Calculated properties

MgAg2Cd (Fm-3m) by r²SCAN => (1/ρ)(dρ/dT) at room temperature 0.35 % per K, volume resistivity at 77 K 0.94 μΩ cm, 8 nm wire resistivity at room temperature along the best of three axes 15 μΩ cm, current-weighted carrier mean free path ℓ (300 K) 22 nm, transport relaxation time τtr (Drude model, 300 K) 14 fs, κe (Wiedemann–Franz, 300 K) 160 W/m-K